Computed values

| compound | symmetry | system | method | remark | electron affinity [eV] |
|---|---|---|---|---|---|
| ScCuOS | R-3m | (11-20) surface, 7.2 Å film | PBEsol | - | 3.87 |
| CsRbO | R3m | (11-20) surface, 6.2 Å film | HSE06 | - | 1.32 |
| GaAl2PSb2 | Cm | (010) surface, 10.5 Å film | WC | - | 4.33 |
| RbNa2SbO4(100) slab | I-42m | 8.9 Å thick film | HSE12s | - | 3.15 |
| ZrI2 | - | Cl substituting for I (site 1 of 2) in a sheet, 1 in 24 | r2SCAN | - | 3.79 |
| LaYAsSb(11-20) slab | R3m | 8.6 Å thick film | r2SCAN | - | 3.60 |
| HgSe | - | neutral V_Se center in a sheet, 32-atom host supercell | HSE06 | doubtful | 4.05 |
| Ga5As3Sb2(100) slab | I-4m2 | 8.3 Å thick film | MS-PBEl | - | 3.95 |